crystal & case & theory & remark & transition level above valence band of Si0.75Ge0.25 (+1/-1) [eV] \\
\hline
H interstitial at the SiO$_2$/Si$_{0.75}$Ge$_{0.25}$(110) interface (Si$_{0.75}$Ge$_{0.25}$ strained to Si) & in Si$_{0.75}$Ge$_{0.25}$, 9.5 Å from interface 2, bonds to 2 Si in charge state +1, to 1 Si in charge state -1 & r2SCAN meta-GGA & one site in one model; the same calculation in HSE06 missed its lab check & 0.28 \\